DFT results

r2SCAN run on full-Heusler NbNi2Sn finished: average DOS within approximately ±0.4 eV of the Fermi level = 0.614 states/eV per atom